First-principles data

Crystal & Functional & Work per unit area to separate the interface into two free surfaces [J/m²] & d_min (film–substrate) [Å] & Contact potential difference (CPD) [eV] \\
\hline
rhombohedral PtCoO2(0001) on an orthorhombic SrNbO3(010) substrate & r2SCAN+rVV10 & 4.04 & 2.22 & 3.57 \\